With DD-PBE0, we obtain for rhombohedral MgGa₂HfO₆ (space group R3, No. 146) a calculated maximum gap around the Fermi energy of 5.992 eV and a calculated gap between the highest occupied and lowest unoccupied levels of 5.992 eV. Calculations on monoclinic Nb₂Mo₃Se₁₀ (space group Cm, No. 8) with rVV10 yield an average volume per atom of 21.8 Å³ per atom. With DFT (LDA), we obtain for a sheet of YBr3 (space group R-3) (1 layer) an E_vac − E_CBM of 3.73 eV. Calculations on the (100) surface of Mn5Co (space group Cmmm) (5.2 Å film) with DFT (PBEsol) (remark: doubtful) yield a work function φ of 4.63 eV. Calculations on the (1 1 0) surface of tetragonal Zn₂OS (space group I-42d, No. 122) (3.5 Å thick film) with r²SCAN+rVV10 yield a surface formation energy of 0.63 J/m². With DFT (PBEsol), we obtain for the (1 1 0) surface of cubic MnRhCoGa (space group F-43m, No. 216) (6.2 Å thick film) a DOS near EF (about ±0.2 eV) of 0.870 states/eV per atom, a spin polarization ratio near the Fermi energy of 10.43 % and a maximum local spin moment of 3.564 Bohr magnetons. Calculations on neutral Hg_Cd (site 3 of 5) in triclinic Cd₅Hg₂ZnS₈ (space group P1, No. 1) (32-atom cell, chemical potentials of the pure elements) with DFT (r2SCAN) yield a formation energy E_f of 1.22 eV. With hybrid DFT (HSE06), we obtain for neutral Mo_Ag (site 1 of 2) in monoclinic Mo₁₂PtAg₂Al (space group P2/m, No. 10) (32-atom cell, chemical potentials of the pure elements) (remark: doubtful: it includes the strain energy of another functional's geometry) a formation energy E_f of -1.59 eV. Measurements on undoped As2Te3 (monoclinic, C2/m) find a band gap of 1.0 eV (0 K). Calculations on Cu_As in beta-diarsenic tritelluride (on 1 of 14 sublattice sites) with rVV10 yield a calculated maximum gap around the Fermi energy of 0.213 eV and a calculated gap between the highest occupied and lowest unoccupied levels of 0.000 eV. With DFT (r2SCAN), we obtain for GaBAs2 (space group Fmm2) a calculated maximum gap around the Fermi energy of 0.848 eV and a calculated gap between the highest occupied and lowest unoccupied levels of 0.848 eV. Calculations on P_N in cubic NaBa₄B₃N₆ (space group Im-3m, No. 229) (on 1 of 12 sublattice sites) with DFT (r2SCAN) yield a ΔE_sub of 1.47 eV. Calculations on the (0 0 1) surface of tetragonal Ra₂GeO₄ (space group I4/mmm, No. 139) (6.7 Å thick film) with HSE12s (remark: doubtful: it includes the strain energy of another functional's geometry) yield a surface formation energy of 0.21 J/m². With DFT (r2SCAN), we obtain for neutral Ag_Al (site 1 of 3) in tetragonal Ba₂Ag₃ZnAl₄ (space group P-4m2, No. 115) (periodic cell with 40 atoms) a DOS near EF (about ±0.4 eV) of 0.564 states/eV per atom. Calculations on a neutral Ga-on-Pt antisite in LaPtGaN (space group P4/nmm) (32-atom cell) with DFT (r2SCAN) yield a mean outward NN displacement Δr around the defect of 0.007 angstrom and a greatest distance moved by any host atom of 0.069 angstrom. Calculations on the (0 1 0) surface of monoclinic InAlTe₃ (space group P2₁/c, No. 14) (16.2 Å thick film) with hybrid DFT (HSE06) (remark: doubtful: the cells may differ in a second way, such as a distortion that only some of them made, so their differences needn't come from the stated change) yield an E_vac − E_CBM of 4.40 eV. With DFT (PBEsol), we obtain for neutral Va_Sc in tetragonal ScHf₂Pt₂ (space group P4/mbm, No. 127) (30-atom cell, chemical potentials of the pure elements) a formation energy E_f of 2.51 eV.